1. WMoTe4, As substituting for Te (site 4 of 4) in a sheet, 6.25% As: GGA-PBEsol thickness between the outermost atoms 4.223 Å, avg. dopant–NN distance (3 neighbors) 2.547 Å, ΔA_atom/A_atom 0.513 %
2. MoTe4Br, V_{Mo}^{0} in a sheet, 36-atom cell: GGA-PBEsol thickness between the outermost atoms 4.822 Å, average outward relaxation of the first-neighbor shell around the defect 0.013 Å, maximum atomic displacement in the host lattice 0.711 Å
3. HfTe2, neutral Hf vacancy in a sheet, 36-atom cell: GGA-PBEsol thickness between the outermost atoms 3.581 Å, average outward relaxation of the first-neighbor shell around the defect -0.035 Å, maximum atomic displacement in the host lattice 0.072 Å
4. ordered Zr0.5Ti0.5SeTe, V_{Se}^{0} (next to 1 Ti and 2 Zr) in a sheet, 36-atom cell: GGA-PBE thickness between the outermost atoms 3.605 Å, average outward relaxation of the first-neighbor shell around the defect 0.448 Å, maximum atomic displacement in the host lattice 0.457 Å